Calculated properties

G0W0 from r2SCAN predicts that Cs$_{2}$SnSb$_{2}$ in Ibam, no. 72 has a G₀W₀ onset energy for fast impact ionization by hot electrons of 4.4 eV, a hole energy at the onset of rapid impact ionization from G₀W₀ of 2.6 eV, a G0W0 electron lifetime at 15 eV above the CBM of 0.63 fs and a calculated G₀W₀ bandgap E$_{g}$ entering the impact ionisation rates of 1.57 eV.

G0W0 from r2SCAN gives Na$_{2}$NbSe$_{3}$ in C2/m, no. 12 a G₀W₀ onset energy for fast impact ionization by hot electrons of 3.1 eV, a hole energy at the onset of rapid impact ionization from G₀W₀ of 3.0 eV, a G0W0 electron lifetime at 15 eV above the CBM of 0.54 fs and a calculated G₀W₀ bandgap E$_{g}$ entering the impact ionisation rates of 0.94 eV.

G0W0 from r2SCAN predicts that SrLu$_{2}$H$_{4}$O$_{2}$ in P-3m1, no. 164 has a G₀W₀ onset energy for fast impact ionization by hot electrons of 7.8 eV, a calculated G₀W₀ bandgap E$_{g}$ entering the impact ionisation rates of 3.58 eV, a hole energy at the onset of rapid impact ionization from G₀W₀ of 16.4 eV and a G0W0 electron lifetime at 15 eV above the CBM of 0.79 fs.

G0W0 from r2SCAN predicts that HgTa$_{3}$O$_{7}$F$_{3}$ in Amm2, no. 38 has a G₀W₀ onset energy for fast impact ionization by hot electrons of 10.5 eV, a calculated G₀W₀ bandgap E$_{g}$ entering the impact ionisation rates of 2.22 eV and a G0W0 electron lifetime at 15 eV above the CBM of 1.80 fs.